DFT results

| crystal | case | theory | remark | ETS − EIS, with the adsorbed reactant as initial state [eV] |
|---|---|---|---|---|
| the reaction Ru(PhEt)(chd)* → Ru(cyclo[CH2CHCHCHCHCH])(PhEt)* + H* on Ru(0001) precovered with 5.0 O per nm² | 1.59 nm² cell, PhEt: ethylbenzene, chd: 1,3-cyclohexadiene | RPBE//rev-vdW-DF2 | the reactant is unbound in this method, so this means little | 1.01 |